First-principles data

Compound  Space group  Case  Theory  Remark  Result
SrTiO3  Pm-3m  cubic perovskite structure, in tension along [111], other stresses relaxed  DFT-r2SCAN  in r2SCAN the structure is unstable, or nearly so, even before it's strained; run without spin, though a magnetic state lies lower at the highest stress  length of the most stretched Sr–O bond at 27.5% tensile strain 3.256 Å; length of the most stretched Sr–O bond at 30% tensile strain 3.304 Å; length of the most stretched Sr–O bond at 32.5% tensile strain 3.353 Å; length of the most stretched Sr–O bond at 35% tensile strain 3.403 Å; length of the most stretched Sr–O bond at 37.5% tensile strain 3.452 Å; length of the most stretched Sr–O bond at 40% tensile strain 3.502 Å
reaction MoO2Br2* + SiI3* → MoO2Br* + SiBrI3* on the Si-terminated Mo3Si(110) surface  -  -  optB88-vdW//rev-vdW-DF2  this method puts whole depositions too far uphill  reaction energy at infinite separation of the adsorbed species 0.44 eV
clean AlN(0001) with N adatoms  -  reaction 2 N (adatoms) → N2(g) (desorption of a group V dimer) at two adatoms in neighbouring hollows (bare N and bare N), not counting the cost of moving one adatom there from the 2×2 pattern, 1.00 nm² cell  r2SCAN+rVV10  its electronic state is in doubt; the saddle covers only part of the step  ΔZPE‡ -0.09 eV
a-In-Zn-O (cation ratio In:Zn = 1:5)  -  O atom (bonded to 1 In and 3 Zn; 3.44 Å from the defect) at interstitial H (charge -1; as H on metal; nearest metals Zn at 1.6 Å, Zn at 1.7 Å, Zn at 2.7 Å, Zn at 2.7 Å and Zn at 2.8 Å)  DFT-r2SCAN  not checked against measurements; a learned potential made the glass; usually not the lowest form at this charge; without the cell's charged background, about 0.2 eV higher per unit of positive charge; with the core hole its sign may differ  ΔEB(O 1s, initial state) with respect to the pristine-film O average 0.34 eV; initial-state ΔBE(O 1s) vs. the same atom without the defect 0.44 eV
CHf2In MAX phase  P63/mmc  geometry optimized at the r²SCAN level  DFT-r2SCAN  -  ballistic conductance per unit area across the (0001) plane 0.147 ×10¹⁵ S/m²; ballistic conductance per unit area across the (10-10) plane 0.442 ×10¹⁵ S/m²; ballistic conductance per unit area across the (11-20) plane 0.421 ×10¹⁵ S/m²; ballistic conductance per unit area across the (10-11) plane 0.437 ×10¹⁵ S/m²
amorphous Al2O3 with 7.2 OH per nm²  -  reaction [CHO2]* + Mo(CO)6 → [CHO2]Mo(CO)5* + CO at a full inhibitor layer of HCOOH (bound by HCOOH + OH* → CHO2* + H2O; 4.5 per nm²), less one molecule per cell,, 1.11 nm² cell  r2SCAN+rVV10  an unconfirmed saddle; one patch of a glass that a learned potential made; the slab has a lower form  dTS(Mo–O), reacting atoms 2.66 Å; dTS(Mo–C), reacting atoms 2.62 Å
a-InGaZnO4 with OH coverage of 6.9 nm⁻²  -  N atom (in C8H25N4Sn; bonded to 2 C and Sn, and to Ga of the surface) of reacted Sn(NMe2)4 (turned into C8H25N4Sn (with H from the slab, on Ga and O)), coverage = 0.86/nm2  r2SCAN on r2SCAN+rVV10 geometries  one small patch, and a learned potential made the glass; the surface is metastable, as it has a lower form; other products may be lower  N Bader charge (ground state) -1.26 e; final-state Bader charge of N, including the core-hole charge -1.20 e; screening electrons gained by the adsorbate with the core hole (Bader count, which overstates charge transfer) 0.23
imidazole adsorbed on diamond(100)-(2×1), with one H on each dimer atom  -  intact molecule, surface coverage 0.99 nm^-2  HSE06-D3//r2SCAN+rVV10  not checked against measurements  E_slab+ads − E_slab − E_ads,free -0.37 eV
HF-assisted hydrolysis of the Si–N bond in the silicon nitride cluster model Si(NHSiH3)2F-NHSiH3 in aqueous solution  -  associative alternative to the lowest reaction path identified, at 1 M etchant with 3 more explicit waters  ωB97M-V/C-PCM//B3LYP-D4  this method missed its lab check; ωB97M-V's Si-N barriers are far below those from measured etch rates  Gibbs free energy barrier at 25 °C (largest rise from the reactants or any preceding minimum) 73.3 kJ/mol
MoI3 adsorbed on the (110) facet of tetragonal-phase MoSi2 terminated by molybdenum and silicon  -  -  rev-vdW-DF2  this method missed its lab check  chemisorption or physisorption energy (negative if bound) -5.82 eV; energy of formation from Mo(s), HI(g) and H2(g) -4.94 eV
a 4-atom Mo cluster on bare β-Mo2N(001)  -  lowest form found, unreacted with the surface  DFT-PBEsol  the same calculation in r2SCAN+rVV10 missed its lab check  per-atom dissociation energy of the supported cluster into isolated adatoms 0.83 eV; per-atom energy with the bulk metal as zero 1.42 eV; cluster binding energy per atom with respect to atoms in vacuum (> 0 if bound) 5.70 eV
ScN  Fm-3m  coherent twin boundary through the cations on (111), repeated every 28 Å  HSE06 on r2SCAN geometries  not checked against measurements  calculated decrease in band gap 0.067 eV; valence band maximum relative to that of the perfect crystal 0.032 eV; conduction band offset relative to the perfect crystal (positive upward) -0.035 eV; calculated band gap of the unfaulted crystal 0.916 eV
polar orthorhombic (Pca21) HfO2 with Ca on 3.12% of the cation sites and compensating vacancies on 1.56% of the O sites  -  clamped to the polar phase's (001) plane at -1% biaxial strain, in its own lowest orientation, one quasi-random Hf31CaO63 cell  DFT-PBEsol  not checked against measurements  smallest pseudocubic lattice constant 4.971 Å; intermediate pseudo-cubic cell parameter 5.096 Å; max(apc, bpc, cpc) 5.180 Å
amorphous 2:3:1 indium-gallium-zinc oxide  -  Ga atom (bonded to 4 O; 3.77 Å from the defect) at an O vacancy (charge 0; the missing O was bonded to 1 In and 2 Ga; nearest metals Ga at 1.4 Å, Ga at 1.7 Å, In at 2.3 Å, Ga at 3.5 Å and Zn at 3.6 Å)  DFT-r2SCAN  not checked against measurements; a learned potential made the glass; with the core hole its sign may differ  ΔEB(Ga 1s, initial state) with respect to the pristine-film Ga average -0.54 eV; initial-state ΔBE(Ga 1s) vs. the same atom without the defect -0.08 eV
fluorinated β-Ga2O3(010), with 11.6 F per nm²  -  reaction Ga(CH3COO)2* + F* → Ga vacancy + GaF(CH3COO)2(g) at a top Ga atom (originally bonded to 3 F and 2 O), 1.37 nm² cell  ωB97M-V//r2SCAN+rVV10  not checked against measurements; a state may be metastable; the surface is metastable, as it has a lower form  energy change on desorption of the etch product 6.07 eV
CaF2  Fm-3m  fluorite-type structure, in tension along [100], other stresses relaxed  DFT-r2SCAN  past the first instability in r2SCAN  true stress σ at a tensile strain of 57.5% 40.9 GPa; true stress σ at a tensile strain of 60% 40.5 GPa
gas-phase reaction Rh(EtCp)(chd) + NH3 → Rh(NH2)(chd) + EtCpH  -  chd: 1,3-cyclohexadiene  transition-state theory on CCSD(T)//PBE0-D3(BJ)  not checked against measurements; the saddle lies below the separated products; the barrier from the reactants' complex may be much higher  log10(k′/s⁻¹), with k′ the pseudo-first-order rate constant at 100 Pa co-reactant and 200 °C -16.9; log10(k′/s⁻¹), with k′ the pseudo-first-order rate constant at 100 Pa co-reactant and 300 °C -13.6; log10(k′/s⁻¹), with k′ the pseudo-first-order rate constant at 100 Pa co-reactant and 400 °C -11.2
process InCl3(g) + e⁻ → InCl2(g) + Cl⁺(g) + 2e⁻  -  -  ωB97M-V//ωB97X-D3(BJ)  not checked against measurements  minimum energy thermochemically required for the reaction at 0 K 16.68 eV
zircon-type HfO4Si  -  vacancy on the hafnium sublattice, charge +2, spin 1, about C2 symmetry, nucleus: O with 1 Si at 1.70 Å and 1 Hf at 2.34 Å, with the most spin, mean of 2 alike  r2SCAN on HSE06 geometries  the state is in doubt  CQ(¹⁷O) -13.0 MHz; net unpaired spin inside the atomic Voronoi polyhedron 0.806 electrons
polar orthorhombic Hf0.5Zr0.5O2 (space group 29) with cation-site La at 12.5% and compensating O vacancies on 3.12% of the O sublattice  -  fully relaxed (zero stress), one Hf14Zr14La4O62 SQS realization, single ferroelectric domain, Voigt axes 1 ∥ long lattice vector and 3 ∥ P counted from fluorite  DFT (LDA)  not checked against measurements  stiffness tensor element c44 74 GPa; stiffness tensor element c55 63 GPa; stiffness tensor element c66 80 GPa
AlCl2 adsorbed on Al-terminated Al3Ti(110)  -  -  rev-vdW-DF2  -  Bader charge on the adsorbate (net) -0.71 e; work function shift on adsorption at 1 adsorbate per 1.4 nm² 0.31 eV; highest-frequency harmonic mode of the adsorbate 444 cm-1
bare ruthenium(10-10)  -  (dimethylamino)trimethylsilane adsorbed, 0.92 nm² of surface per supercell  transition-state theory on rev-vdW-DF2//r2SCAN+rVV10  this method missed its lab check on desorption; its electronic state is in doubt; r2SCAN+rVV10's magnetism here may be an artefact  kB T² d ln k_des/dT for molecular desorption at 250 °C 1.54 eV; log10 of the rate coefficient for molecular desorption in s⁻¹ at 150 °C 0.7; log10 of the rate coefficient for molecular desorption in s⁻¹ at 250 °C 4.2; log10 of the rate coefficient for molecular desorption in s⁻¹ at 350 °C 6.6; log10 of the rate coefficient for molecular desorption in s⁻¹ at 450 °C 8.3
cubic W  Im-3m  free-standing (110) slab, 0.67 nm thick,, thickness: 3 atomic layers, adsorbate: F (ordered, top side only), coverage: 7 atoms/nm²  DFT-r2SCAN  -  DOS at EF per conductor atom 0.708 states/(eV atom)
pristine TiN(100)  -  reaction [C5H7O2]* + Mo(C6H6)2 → [C5H7O2]Mo(C6H6)* + C6H6 at a full inhibitor layer of acetylacetone (enol) (bound by Hacac → C5H7O2* + ½ H2; 3.4 per nm²), less one molecule per cell,, 1.78 nm² of surface per supercell  r2SCAN+rVV10  -  dTS(Mo–O), reacting atoms 2.56 Å; reacting molybdenum–carbon distance at the transition state, shortest of 6 2.53 Å; longest of the 6 reacting Mo–C distances at the transition state 4.13 Å
HCl adsorbate on the Si termination of TiSi2(111) (C54 structure) with an existing chlorine adlayer of 7.3 atoms nm⁻²  -  slab area 1.36 × 10⁻¹⁴ cm² per cell  rev-vdW-DF2  the surface itself rearranges; the layer rearranges into a lower form than its reference; the layer has a lower arrangement that the search missed; may include a further rebuilding of the surface  Bader charge on the adsorbate (net) 0.00 e; adsorption-induced work function change 0.00 eV; highest-frequency harmonic mode of the adsorbate 2660 cm-1
thallium–lead neutral-atom pair in isolation  -  lowest electronic state found, classical scattering, repulsive part of the potential, vs. center-of-mass energy  scalar-relativistic PBE0  not checked against measurements  transport cross section at 100 eV 6.33 Å²; transport cross section at 300 eV 4.25 Å²; transport cross section at 1000 eV 2.52 Å²; transport cross section at 3000 eV 1.44 Å²
excess Mo atom in non-crystalline AlN  -  averaged over the lowest-energy site in each cell  DD-PBE0 on r2SCAN geometries  not checked against measurements; a learned potential made the glass  trap level Et − Ev (4+/3+) 1.01 eV; trap level Et − Ev (3+/2+) 1.59 eV; trap level Et − Ev (2+/+) 1.88 eV; trap level Et − Ev (+/0) 2.44 eV
a Si dangling bond (backed by three N) near the interface of Si3N4 on the polar faces of GaN  -  1.0 Å into the amorphous Si3N4 from interface 2, the N face, (000-1), of GaN against Si3N4, total charge +1, reaction: Si-H + H on an anion → bare Si + H2  DFT-HSE06  one path at one site in one model; the bonds that change differ from those named; not checked against measurements  forward activation energy 1.91 eV; Ea,rev 0.37 eV; reaction energy ΔEr (EFS − EIS) 1.53 eV
amorphous 10:1:1 indium-gallium-zinc oxide  -  O atom (neighbours Zn at 1.96 Å (which has 5 O), In at 2.11 Å (6 O), In at 2.13 Å (3 O); 3.06 Å from the defect) at an O vacancy holding one H (charge -1; as H on metal; the missing O was bonded to 3 In and 1 Zn; nearest metals In at 1.7 Å, In at 2.0 Å, In at 2.3 Å, In at 3.5 Å and In at 3.9 Å)  LAK ΔSCF on r2SCAN geometries  not checked against measurements; a learned potential made the glass; it may ionize in a larger cell; metals trap two of the electrons, and in HSE06 such forms are almost never as stable as charge +1; without the cell's charged background, about 0.2 eV higher per unit of positive charge  O 1s binding energy relative to the average for oxygen in the defect-free film -0.36 eV
the gas-phase dissociation SnHBr3 → SnBr3 + H  -  -  B2GP-PLYP-D3(BJ)//ωB97X-D3(BJ)  not checked against measurements  D_0 2.70 eV
Si0.5Ge0.5(100)-(2×1), with one Cl on each dimer atom  -  etch step (*Ge)(*Si)SiCl2 + HCl(g) → (*Si)SiCl3 + *GeH (HCl breaking the Si-Ge back bond; once the site has reacted with 1 HCl), 1.22 nm² cell  HSE06-D3(BJ)//r2SCAN+rVV10 with a ωB97M-V cluster correction  not checked against measurements; includes the strain of a crowded layer; one random arrangement of the alloy; other bonds change too  reaction energy ΔEr from the isolated reactants to the product 0.76 eV
amorphous In-Ga oxide (In:Ga = 2:1)  -  O atom (bonded to 3 In and 1 Ga at 1.95 to 2.18 Å), defect-free, quenched sample 2  DFT-r2SCAN  such values missed their lab check; a learned potential made the glass  electric quadrupole coupling constant C_Q of the O-17 nucleus -1.76 MHz; asymmetry parameter η of the electric field gradient tensor 0.66